Simulation summary

Compound; Symmetry; Case; Theory; Remark; Result
corundum (Al2O3); -; oxygen-site carbon (CO), N↑ − N↓ equivalent to 1 μB at q = +1 and 2 μB at q = 0; r²SCAN; "one charge is never the lowest (negative U); a lower electronic state was found; such values missed their lab check"; "energy released on relaxing charge state +1 from the equilibrium geometry of charge state 0 to its own 1.50 eV; energy released on relaxing charge state 0 from the equilibrium geometry of charge state +1 to its own 4.77 eV"
4H-SiC; P63mc; vacancy of Si next to interstitial O, on the hexagonal site of Si, net spin 0 μB at charge 0 and 1 μB at charge -1; DD-r2SCAN; "the same atoms are lower as another defect; the spin is unsure; may be a broken-symmetry spin state; such values missed their lab check"; "energy released on relaxing charge state 0 from the equilibrium geometry of charge state -1 to its own 0.59 eV; electron–phonon coupling strength (Huang–Rhys factor) in charge state 0, from the geometry of charge state -1 12; 1D effective phonon energy ħΩ, charge 0, 0/-1 CCD 44 meV; energy released on relaxing charge state -1 from the equilibrium geometry of charge state 0 to its own 0.41 eV; electron–phonon coupling strength (Huang–Rhys factor) in charge state -1, from the geometry of charge state 0 8.8; 1D effective phonon energy ħΩ, charge -1, 0/-1 CCD 39 meV"